Simulation summary

When Sr2PbS3 (space group Immm) is calculated with optB88-vdW, the electron effective mass is 0.25 m₀. When SrCaZr2O6 (space group P4/mmm) is calculated with PBEsol, the electron effective mass is 0.49 m₀. When SrAl2As2 (space group R-3m) is calculated with r2SCAN+rVV10, the electron effective mass is 0.33 m₀. We ran mBEEF on ScZrTaO6 (space group P42nm) (under +2.25% shear between [001] and [110]) and found that its electron effective mass is 1.64 m₀. We ran AM05 on HgPb4S3Se2 (space group I4/mmm) and found that its electron effective mass is 0.28 m₀. We ran LDA on C4H3As3 (space group Pc) and found that its electron effective mass is 1.75 m₀. We ran PBEsol on LiZn2AlSe4 (space group I-4) (at the lattice parameters of LiCd2AlSe4) and found that its electron effective mass is 0.15 m₀. When GaSc3N4 (space group Imm2) is calculated with revTPSS (remark: doubtful), the electron effective mass is 0.27 m₀. When La4SnPbO10 (space group P2/m) is calculated with HSE06, the electron effective mass is 0.46 m₀. When Al6MoO12 (space group R-3) is calculated with PBEsol (remark: doubtful), the electron effective mass is 6.25 m₀. When Al2SeSCl2 (space group Pm) (uniaxial [010] strain of +1.2%) is calculated with MN12-SX, the electron effective mass is 0.41 m₀. When Cd3Be2STe4 (space group Cm) is calculated with PBEsol+D3(BJ), the electron effective mass is 0.13 m₀.